Calculated properties

Formula & Space group & System & Theory & Remark & Result \\
\hline
CoNiAl2 & Pm, #6 & (001) biaxial strain, ε = +0.8% & DFT-PBEsol & - & density of states within about 0.2 eV of the Fermi level 0.649 states/eV per atom; spin polarisation near the Fermi level -14.27 %; largest spin moment on one atom 0.494 μB; energy relative to the unstrained cell 1.471 meV/atom; mean in-plane stress, positive in tension 2.540 GPa \\
NaSn3 & Pm-3m, #221 & uniaxially strained by +2.4% along [001] & DFT-r2SCAN & - & density of states within about 0.2 eV of the Fermi level 0.430 states/eV per atom; uniaxial stress, positive in tension 0.556 GPa \\
CoCuAl2 & P4/mmm, #123 & uniaxially strained by +0.75% along [100] & AM05 & - & density of states within about 0.2 eV of the Fermi level 0.494 states/eV per atom; mean Fermi velocity 4.628 10⁵ m/s; spin polarisation near the Fermi level 1.17 %; largest spin moment on one atom 0.276 μB \\
TiIrRu2Si4 & Pm & - & DFT (LDA) & - & density of states within about 0.2 eV of the Fermi level 0.421 states/eV per atom \\
TiSi & Cmmm & - & PW91 & - & density of states within about 0.2 eV of the Fermi level 0.596 states/eV per atom; mean Fermi velocity 4.278 10⁵ m/s \\
HfNbN2 & P-6m2 & - & TPSS & - & density of states within about 0.2 eV of the Fermi level 0.345 states/eV per atom; mean Fermi velocity 4.547 10⁵ m/s \\
CoFe2 & Fmmm, #69 & (001) biaxial strain, ε = -3% & DFT-PBE & doubtful & density of states within about 0.2 eV of the Fermi level 0.674 states/eV per atom \\
LuOs2Si2 & I4/mmm, #139 & (100) biaxial strain, ε = -1.5% & DFT-PBEsol & - & density of states within about 0.2 eV of the Fermi level 0.568 states/eV per atom; energy relative to the unstrained cell 7.722 meV/atom; mean in-plane stress, positive in tension -5.185 GPa \\